First-principles data

Q: What does DFT (r2SCAN) give for Ca2Co3Ge5 (C2/c, No. 15)?
A: The nearest-neighbour bond length d(Co–Ge) is 2.33 Å and the nearest-neighbour bond length d(Ca–Ge) is 2.93 Å.